Compound, Space group, System, Functional, Remark, Result
Ir(cyclo[C(CH2)CHCHCHCH])(cod) adsorbed on Ir(211), -, "cod: 1,5-cyclooctadiene", rev-vdW-DF2, this method missed its lab check, formation energy referenced to solid Ir and gas-phase CH4 and H2 10.18 eV
"fluorinated α-Al2O3(0001), with 5.1 terminal F and 5.1 bridging F per nm²", -, surface O atom (bonded to 3 Al; 2.4 Å below the surface's top heavy atom; one of 14 alike), PBEsol ΔSCF on r²SCAN+rVV10 geometries, "its lab check passed, but had no case like this", O 1s XPS binding energy on the vacuum scale with single-line experimental calibration 539.16 eV; O 1s BE shift from the substrate signal -0.28 eV
"SiPh(OMe)3 adsorbed on TiN(111), with a full layer of NH in the places of the next N", -, "undissociated, 0.68 molecules/nm²", vdW-DF2, not checked against measurements; an idealized termination, "adsorption energy, negative when adsorption is favourable -0.81 eV"
a-InGaZnO4 cooled at a rate of 270 × 10¹² K/s, -, "O atom (bonded to 1 In, 1 Ga and 2 Zn; to 2 In and 2 Zn without the defect; 3.78 Å from the defect) at an O vacancy holding one H (charge -1; as H on metal; the missing O was bonded to 1 In, 1 Ga and 2 Zn; nearest metals Zn at 1.7 Å, Zn at 1.8 Å, Ga at 1.8 Å, In at 2.6 Å and Zn at 3.3 Å)", DFT (r2SCAN), "not checked against measurements; a learned potential made the glass; it may ionize in a larger cell; metals trap two of the electrons, and in HSE06 such forms are almost never as stable as charge +1; without the cell's charged background, about 0.2 eV higher per unit of positive charge; with the core hole its sign may differ", "initial-state O 1s core-level shift (CLS) from the mean O binding energy in the defect-free film -0.09 eV; ΔEB(O 1s, initial state) with respect to the same site in the defect-free cell 0.18 eV"
pristine InP(110) after adsorption of 0.7 HF/nm², -, surface area of 1.47 nm² per cell, r²SCAN+rVV10, this method missed its lab check on level shifts, "HOMO level of the slab's upper half relative to vacuum -5.68 eV; lowest empty level of the top half of the slab, measured from vacuum -4.21 eV"
TiBr on Si-terminated TiSi(210) (b < c < a setting), -, -, rev-vdW-DF2, -, "shortest interfacial Ti–Si bond, adsorbate Ti to surface Si 2.43 Å; shortest adsorbate-surface Ti-Ti bond length 2.77 Å; shortest interfacial Br–Ti bond, adsorbate Br to surface Ti 2.73 Å; Ti-Br bond length of the adsorbed species 2.50 Å"
4H-SiC, P63mc, "interstitial C, 4H polytype, charge 0, spin 1, about Cs symmetry, nucleus: Si with 4 C at 1.78 to 1.89 Å, 2.64 Å from the atom with the most spin", r²SCAN on HSE06 geometries, the isotropic part lacks core polarization, isotropic hyperfine interaction with the ²⁹Si nucleus -54.0 MHz; ²⁹Si anisotropic hyperfine parameter b (with A∥ = a + 2b) -4.57 MHz
amorphous HfO2 film surface carrying 6.7 fluorine atoms per nm², -, "ligand transfer F* + Si(CH3)3(NMe2) → NMe2* + SiF(CH3)3, which hands NMe2 to a top Hf atom (originally bonded to 5 F and 1 O), surface area of 1.19 nm² per cell", HSE06-D3(BJ)//r²SCAN+rVV10, "not checked against measurements; one patch of a glass that a learned potential made; the surface is metastable, as it has a lower form", "initial-state adsorption energy E_ads (negative values indicate binding) -1.15 eV; reaction energy from the separated reactants to the adsorbed products, before desorption -0.50 eV; ΔE_rxn (separated reactants → separated products, lowest-energy surface configuration found) -0.37 eV"
gaseous Mg(iPr)Cl, -, name: chloro(isopropyl)magnesium, ωB97M-V without VV10//ωB97X-D3(BJ), not checked against measurements, static isotropic electronic polarizability α_iso 11.8 Å³
amorphous gallium-zinc oxide (1:1 Ga:Zn), -, "Zn atom (neighbours O at 1.92, 1.98, 1.99 and 2.05 Å; H at 1.79 Å; nearest metal Ga at 2.96 Å; 1.79 Å from the defect) at interstitial H (charge 0; as H on metal; nearest metals Zn at 1.8 Å, Zn at 1.9 Å, Zn at 2.2 Å, Zn at 2.6 Å and Zn at 2.8 Å)", LAK on r²SCAN geometries, a learned potential made the glass; the structure isn't a minimum in HSE06; the isotropic part lacks core polarization; this form is never the stable one in HSE06, isotropic ⁶⁷Zn hyperfine coupling constant -41.9 MHz; principal ⁶⁷Zn hyperfine coupling constant of smallest magnitude -23.5 MHz; ⁶⁷Zn hyperfine coupling Ayy (intermediate-magnitude principal value) -42.1 MHz; ⁶⁷Zn hyperfine principal value (largest in magnitude) -60.0 MHz
C6H6 on Mo(321), -, -, rev-vdW-DF2, this method missed its lab check on binding energies, harmonic Gibbs free energy of adsorption at 10 Pa and 200 °C -1.29 eV; harmonic Gibbs free energy of adsorption at 10 Pa and 300 °C -1.03 eV; harmonic Gibbs free energy of adsorption at 10 Pa and 400 °C -0.77 eV
structurally distorted (100)-oriented cubic TaN with a bare surface, -, "O atom (in OH; bonded to H, and to Ta of the surface) of reacted acetylacetone (enol) (split into C5H7O (on Ta) and OH (on Ta)), θ = 0.65 nm⁻²", PBEsol ΔSCF on r²SCAN+rVV10 geometries, "not checked against measurements; the thin slab distorts; the surface is metastable, as it has a lower form; the slab is probably too thin, so it may be 0.4 eV off; other products may be lower", "core-level O 1s binding-energy shift (relative to O bonded to H and C in gaseous Hacac, after adding the adsorbate-free surface's work function) -4.04 eV"